Calculated properties

orthorhombic ZnSr2Si [Amm2, no. 38] was studied in r2SCAN, where its wavelength at the reflectance minimum equals 400 nm and its R at the reflectance dip equals 37 %.
Within r2SCAN, Dy2AuAl6Si4 [R-3m] is found to have a wavelength at the reflectance minimum of 480 nm and a R at the reflectance dip of 47 %.